Simulation summary

Compound	Space group	Case	Functional	Result
Ni4Sn2Y	#136	-	r2SCAN meta-GGA	calculated band gap 0.00 eV
CdO6P2	#15	-	r2SCAN+rVV10	energy of formation -2.15 eV/atom
B3CoV	#63	-	r2SCAN meta-GGA	density 6.14 g/cm³; energy above competing phases -4 meV/atom; cohesive energy 6.19 eV/atom; states at Fermi level 0.34 per eV per atom
GaSb: GaSb with 2 Si added, and 1 Ga and 2 Sb removed, in charge state −2, structure c35194	-	-	PBEsol	energy from the start -0.30 eV
B2Ir3Pa	#191	point defect H_{i}	GGA-PBEsol	binding energy of one added H atom -0.54 eV; volume that one added H atom takes up 2.7 Å³; change of the cell's net moment with one H atom added 0.00 μB
Ca2Ir(1 0 0) slab	#140	-	GGA-PBE	surface energy 0.70 J/m2
As2SnSr	#140	-	HSE06 hybrid DFT	calculated band gap 0.39 eV
BaLuSSn	#63	-	r2SCAN meta-GGA	energy above competing phases 78 meV/atom; states at Fermi level 0.32 per eV per atom